crystal & case & method & remark & isotropic ²⁷Al hyperfine coupling a [MHz] & axial ²⁷Al hyperfine coupling b (A∥ = a + 2b) [MHz] \\
\hline
AlN & V$_{\mathrm{N}}$–B$_{\mathrm{Al}}$, charge 0, spin 1/2, about Cs symmetry, nucleus: Al with 4 N at 1.88 to 1.91 Å, 2.87 Å from the atom with the most spin, mean of 2 alike, the higher in isotropic coupling's size of 2 such & r²SCAN on HSE06 geometries & the isotropic part lacks core polarization & 41.3 & 2.13 \\